Relaxed structures from a DFT study of Au on Al's site in Al2O3 (R-3c)

They can include metastable forms, forms that only their symmetry keeps from distorting, and reference structures, such as a clean host or a free molecule. Many lattices were held, and may come from another functional. Learned potentials proposed many of the starting structures, and made any amorphous part.

A supercell with the defect (75 Al, 1 Au and 114 O atoms), relaxed in HSE06:
190
Lattice="4.7596 10.9917 -4.3321 7.1393 -9.6178 -4.3321 -11.8989 -1.374 -4.3321" pbc="T T T"
Al 0.006 -0.001 -11.069
Al 0.001 -2.745 -10.592
Al -2.375 1.368 -10.577
Al 2.383 1.372 -10.591
O 1.653 -2.849 -9.751
O 1.463 -0.001 -9.75
O 6.231 0.027 -9.76
O 4.04 1.268 -9.754
O -3.108 -5.381 -9.749
O -0.922 -4.117 -9.749
O -3.109 -2.86 -9.747
O -0.726 -1.267 -9.749
O 4.04 -1.258 -9.749
O -3.304 -0.004 -9.735
O -0.723 1.254 -9.739
O -3.116 2.849 -9.737
O 1.655 2.852 -9.742
O -0.928 4.086 -9.746
O -3.117 5.368 -9.743
Al -4.761 -5.493 -8.908
Al 0.007 -5.477 -8.905
Al -2.377 -1.375 -8.911
Al 2.385 -1.369 -8.908
Al 7.141 -1.363 -8.914
Al -4.769 2.744 -8.91
Al 0.004 2.735 -8.898
Al 4.758 2.756 -8.889
Al -2.386 6.852 -8.919
Al -4.755 -8.247 -8.417
Al -2.382 -4.129 -8.43
Al 2.385 -4.112 -8.424
Al -4.759 -0.009 -8.409
Al 0.003 -0.004 -8.425
Al 4.762 0.01 -8.421
Al 9.522 0.009 -8.408
Al -2.377 4.116 -8.425
Al 2.378 4.119 -8.421
Al -4.763 8.238 -8.43
O -6.442 -2.677 -7.66
O -3.83 -9.622 -7.581
O -6.398 -8.363 -7.56
O -1.659 -8.349 -7.581
O -4.024 -6.769 -7.576
O 0.743 -6.747 -7.574
O -6.224 -5.52 -7.597
O -1.454 -5.496 -7.58
O 3.312 -5.464 -7.562
O -4.034 -4.255 -7.595
O 0.73 -4.227 -7.584
O 5.494 -4.216 -7.581
O -1.649 -2.646 -7.586
O 3.108 -2.627 -7.592
O 7.874 -2.629 -7.587
O -3.847 -1.39 -7.569
O 0.924 -1.373 -7.583
O 5.685 -1.364 -7.593
O 10.441 -1.372 -7.582
O -6.408 -0.13 -7.569
O -1.644 -0.12 -7.593
O 3.107 -0.104 -7.59
O 7.869 -0.111 -7.576
O -4.028 1.486 -7.562
O 0.729 1.483 -7.579
O 5.487 1.488 -7.572
O 10.255 1.487 -7.565
O -1.456 2.749 -7.572
O 3.302 2.747 -7.578
O 8.064 2.746 -7.559
O -6.222 2.756 -7.598
O -4.03 4.017 -7.578
O 0.728 4.007 -7.579
O 5.484 4.015 -7.56
O -6.414 5.611 -7.581
O -1.661 5.593 -7.567
O 3.105 5.606 -7.582
O -3.841 6.868 -7.583
O 0.92 6.858 -7.585
O -6.41 8.133 -7.582
O -1.656 8.117 -7.575
O -4.021 9.728 -7.586
Al -4.81 -2.803 -6.776
Al 4.758 -2.735 -6.751
Al -7.151 1.37 -6.771
Al -7.146 -6.878 -6.736
Al -2.376 -6.869 -6.73
Al 2.396 -6.806 -6.678
Al 0.006 -2.749 -6.739
Al 9.52 -2.745 -6.742
Al -2.355 1.38 -6.74
Al 2.379 1.374 -6.739
Al 7.138 1.371 -6.727
Al -4.763 5.514 -6.739
Al -0.005 5.493 -6.739
Al 4.752 5.5 -6.735
Al -2.376 9.6 -6.728
Al -4.757 -5.552 -6.26
Al -0.006 -5.493 -6.256
Al -7.182 -1.421 -6.28
Al -2.376 -1.423 -6.285
Al 2.373 -1.372 -6.265
Al 7.14 -1.377 -6.263
Al -9.523 2.757 -6.259
Al -4.733 2.801 -6.283
Al -2.376 6.864 -6.262
Al 2.373 6.867 -6.262
Al 7.132 6.865 -6.253
Al 2.427 -9.542 -6.198
Al 4.775 -5.48 -6.235
Al 4.757 2.748 -6.248
Al 0.006 2.755 -6.249
O -5.65 -1.825 -5.495
O -2.98 0.122 -5.457
O -5.739 1.505 -5.467
O 4.054 -9.747 -5.365
O 1.647 -8.104 -5.364
O 6.41 -8.126 -5.41
O -0.918 -6.871 -5.412
O -3.1 -5.624 -5.417
O 1.64 -5.589 -5.402
O 6.428 -5.604 -5.408
O -5.489 -4.152 -5.401
O -0.734 -4.011 -5.418
O 4.023 -3.999 -5.415
O -8.11 -2.785 -5.428
O -3.313 -2.768 -5.421
O 6.217 -2.756 -5.436
O 1.453 -2.747 -5.42
O -10.252 -1.485 -5.416
O -0.73 -1.493 -5.422
O 4.018 -1.486 -5.445
O -7.855 0.113 -5.416
O 1.647 0.112 -5.417
O 6.413 0.109 -5.419
O -10.433 1.373 -5.415
O -0.907 1.393 -5.402
O 3.837 1.369 -5.41
O -3.116 2.635 -5.382
O 1.656 2.638 -5.414
O 6.406 2.629 -5.403
O -7.882 2.655 -5.412
O -0.727 4.24 -5.411
O 4.023 4.233 -5.413
O -5.486 4.256 -5.419
O -3.302 5.501 -5.412
O 1.456 5.496 -5.416
O 6.209 5.497 -5.411
O -0.725 6.765 -5.417
O 4.022 6.757 -5.414
O 6.39 8.345 -5.419
O 1.652 8.359 -5.425
O 3.845 9.619 -5.413
O 3.857 -6.788 -5.307
Al 4.763 -8.223 -4.556
Al -2.385 -4.129 -4.575
Al 2.371 -4.115 -4.565
Al -9.515 -0.006 -4.577
Au -4.762 0.019 -4.603
Al -0.008 0 -4.577
Al 4.759 -0.023 -4.588
Al -2.375 4.138 -4.557
Al 2.377 4.125 -4.573
Al 4.754 8.241 -4.573
Al 2.384 -6.862 -4.052
Al -4.792 -2.813 -4.148
Al 4.743 -2.775 -4.116
Al -0.007 -2.75 -4.095
Al -7.184 1.43 -4.101
Al 2.375 1.369 -4.094
Al 0.003 5.505 -4.092
Al 4.755 5.501 -4.095
Al -2.37 1.418 -4.022
O 3.094 -2.867 -3.257
O 0.72 -1.262 -3.254
O 3.289 -0.01 -3.252
O 3.104 2.858 -3.252
O 3.093 -5.375 -3.221
O 0.91 -4.121 -3.249
O -1.652 -2.862 -3.249
O -4.023 -1.306 -3.239
O -1.454 0 -3.243
O -6.256 0.065 -3.22
O 0.73 1.265 -3.244
O -1.62 2.901 -3.235
O 0.93 4.13 -3.248
O 3.109 5.387 -3.249
O -3.84 1.397 -2.941
Al -2.348 -1.379 -2.387
Al 2.36 -1.391 -2.412
Al 0.015 2.758 -2.399
Al 0.002 0.009 -1.923
